Calculated properties

crystal; case; theory; remark; ΔE_rxn (species adsorbed separately) [eV]
BCl* dissociation to B* and Cl* on the Mo(321) surface; -; r²SCAN+rVV10//rev-vdW-DF2; not checked against measurements; -0.88
RuO2(ads) → RuO(ads) + O(ads) on Ru(0001) at an O precoverage of 3.9 nm⁻²; cell cross-section 1.02 nm^2; RPBE//rev-vdW-DF2; "this method puts whole depositions too far uphill; the layer rearranges into a higher form than its reference, and a lower one may exist"; 0.02